{"compound": "calcium manganese oxide CaMn2O6", "space_group": "C2/m, #12", "method": "r2SCAN+U and HSE06", "low-frequency dielectric constant": 14.9}
{"compound": "Ba3AlS4Br", "space_group": "Pnma", "method": "r2SCAN and r2SCAN+rVV10", "low-frequency dielectric constant": 12.4}
{"compound": "scandium vanadium molybdenum oxide Sc2VMoO6", "space_group": "R3, #146", "method": "r2SCAN+U and HSE06", "low-frequency dielectric constant": 15.3}
{"compound": "chromium dinitride", "space_group": "P-6m2, #187", "method": "r2SCAN", "low-frequency dielectric constant": 21.0}
{"compound": "Mn2CrTaO6", "space_group": "R3", "method": "r2SCAN+U and HSE06", "low-frequency dielectric constant": 21.8}
{"compound": "silver iron gallium telluride AgFe2GaTe4", "space_group": "I-42m, #121", "method": "r2SCAN+rVV10 and PBEsol+U", "low-frequency dielectric constant": 12.4}
{"compound": "Sr3MgSiN4", "space_group": "Pnna", "method": "r2SCAN", "low-frequency dielectric constant": 15.4}
{"compound": "zinc nickel titanium oxide ZnNiTiO4", "space_group": "Imma, #74", "method": "r2SCAN+U and HSE06", "low-frequency dielectric constant": 39.1}
{"compound": "CaC2O2N2", "space_group": "R3c", "method": "r2SCAN", "low-frequency dielectric constant": 9.8}
{"compound": "LiErP4O12", "space_group": "C2/c", "method": "r2SCAN", "low-frequency dielectric constant": 6.3}
{"compound": "alpha-cesium chloride", "space_group": "Pm-3m, #221", "method": "r2SCAN and r2SCAN+rVV10", "low-frequency dielectric constant": 6.7, "measured": "static permittivity 7.2 (table mostly at 300 K)"}
{"compound": "Cd4BeS5", "space_group": "I-4", "method": "r2SCAN", "low-frequency dielectric constant": 9.1}
{"compound": "BaB2S3O13", "space_group": "Pnma, #62", "method": "r2SCAN", "low-frequency dielectric constant": 5.6}
{"compound": "double perovskite RuHoSr2O6", "method": "r2SCAN and HSE06", "low-frequency dielectric constant": 21.8}
{"compound": "Ag2CdSnS4", "space_group": "Pmn21", "method": "r2SCAN and r2SCAN+rVV10", "low-frequency dielectric constant": 9.4}
{"compound": "K4P2S6·4H2O", "space_group": "P21/c, #14", "method": "r2SCAN", "low-frequency dielectric constant": 6.7}
{"compound": "AuSbS2", "space_group": "C2/c, #15", "method": "r2SCAN and r2SCAN+rVV10", "low-frequency dielectric constant": 10.6}
{"compound": "GeO2N", "space_group": "Pm", "method": "r2SCAN and r2SCAN+rVV10", "low-frequency dielectric constant": 4.8}
{"compound": "strontium yttrium scandium telluride SrYScTe4", "space_group": "P2/m, #10", "method": "r2SCAN and r2SCAN+rVV10", "low-frequency dielectric constant": 15.8}
{"compound": "lithium gallosilicate bromide sodalite (Ga3Li4Si3O12Br)", "method": "r2SCAN", "low-frequency dielectric constant": 5.4}
{"compound": "ScWO4", "space_group": "Cmmm", "method": "r2SCAN+U and HSE06", "low-frequency dielectric constant": 36.8}
{"compound": "tin(IV) sulfite", "space_group": "P21/c, #14", "method": "r2SCAN", "low-frequency dielectric constant": 7.5}
{"compound": "gadolinium gallium garnet (Gd3Ga5O12)", "method": "r2SCAN and HSE06", "low-frequency dielectric constant": 12.8, "measured": "static permittivity 12.08 (garnet, single crystal, 298 K)"}
{"compound": "barium iridium oxide Ba2IrO5", "space_group": "Pnma, #62", "method": "r2SCAN and HSE06", "low-frequency dielectric constant": 19.4}
{"compound": "silica", "space_group": "I-43m, #217", "method": "r2SCAN", "low-frequency dielectric constant": 3.1, "measured": "SiO2 (amorphous): static permittivity 3.78 (298 K)"}
{"compound": "barium yttrium silver sulfide BaYAgS3", "space_group": "P21/m, #11", "method": "r2SCAN and r2SCAN+rVV10", "low-frequency dielectric constant": 13.4}
{"compound": "CdSbS2Cl", "space_group": "Pnma, #62", "method": "r2SCAN", "low-frequency dielectric constant": 31.6}
{"compound": "scandium vanadium oxide Sc2V3O8", "space_group": "P-1, #2", "method": "PBEsol+U", "low-frequency dielectric constant": 21.5}
{"compound": "yttrium copper oxide YCu2O4", "space_group": "I41/a, #88", "method": "r2SCAN and HSE06", "low-frequency dielectric constant": 11.4}
{"compound": "AlAgGeO4", "space_group": "I-4, #82", "method": "r2SCAN", "low-frequency dielectric constant": 6.7}
{"compound": "beta-lead(II) oxide", "space_group": "Pbcm, #57", "method": "r2SCAN and r2SCAN+rVV10", "low-frequency dielectric constant": 75.1, "measured": "static permittivity 25.9 (β-PbO massicot, orthorhombic)"}
{"compound": "Sr(OH)Cl", "space_group": "P63mc", "method": "r2SCAN", "low-frequency dielectric constant": 6.3}